Computed values

Crystal  Space group  System  Functional  Remark  Result
the reaction NH2N* → NH2* + N* on Cu(111)  -  -  optB88-vdW//rev-vdW-DF2  not checked against measurements  reaction energy with each species adsorbed separately 0.00 eV
tetrahydrofuran adsorbed on α-cristobalite SiO2(101) with 4.9 single silanols per nm²  -  coverage 0.61 × 10¹⁴ cm⁻², molecular state  r2SCAN+rVV10  -  minimum H-bond length, surface O-H···O (H···acceptor distance) 1.57 angstrom; largest change in carbon-oxygen bond length on adsorption 0.021 angstrom
HfSiO4 in non-crystalline form  -  reaction Hf-O + HCl → Hf-Cl + H-O of one molecule with one Hf-O bond, typical-bond average, N = 3  PBE0-D3(BJ) on r2SCAN+rVV10 geometries  the same calculation in r2SCAN+rVV10 missed its lab check on reaction energies; a learned potential made the glass; the search is unsure in glasses with a metal; many such bonds gave no path; at some sites the attacked bond doesn't fully break  E(product) − E(empty glass) − E(free molecule) 0.54 eV
beta-MoSi2  P6222  N on Si's site  r2SCAN with HSE06 band edges  an unsure finite-size correction; a charge may not be stable; a less sure level; this method missed its lab check  (−1/−5) level relative to the valence band maximum 0.25 eV; (−1/−5) level's depth below the conduction band minimum 0.29 eV